{"formula": "Hf3TaN(111)", "sg": "Pm-3m, #221", "case": "terminated by N over Hf3Ta", "xc": "DFT-r2SCAN", "work function [eV]": 4.6}
{"formula": "CaLa2Se3(10-10)", "sg": "P-3m1, #164", "case": "terminated by a half-occupied layer of CaSe over LaSe", "xc": "r2SCAN+rVV10", "work function [eV]": 3.3}
{"formula": "La3Si2(001)", "sg": "P4/mbm, #127", "case": "terminated by 2 La over LaSi2", "xc": "DFT-r2SCAN", "work function [eV]": 3.0}
{"formula": "ZrCo4Zn(100)", "sg": "F-43m, #216", "case": "terminated by a half-occupied layer of Zn over 2 Co", "xc": "DFT-r2SCAN", "work function [eV]": 4.5}